Simulation summary

Formula, Case, Method, C-Si distance at the transition state (a bond that the reaction forms) [Å], Al-C distance at the transition state (a bond that the reaction breaks) [Å], Lower bound on the transition state's imaginary frequency [cm-1]
"bare Si(100), with buckled dimers (p(2×2))", "reaction AlMe2* → AlMe* + Me* (further dissociation; following AlMe3 → AlMe2* + Me*; the grafted Al is bonded to two Si of the surface), 1.18 nm² cell", r2SCAN+rVV10, 2.32, 2.11, 286